compound & symmetry & system & method & d$_{min}$(C–Se), q = -1 [angstrom] & off-center distance of the C dopant, charge state -1 [angstrom] \\
\hline
MgZn$_{7}$Se$_{8}$ & F$\bar{4}$3m & C at the Zn position, ordered alloy, 24g, Se×4 at 2.46 Å on average & DD-RSH-CAM & 1.93 & 1.36 \\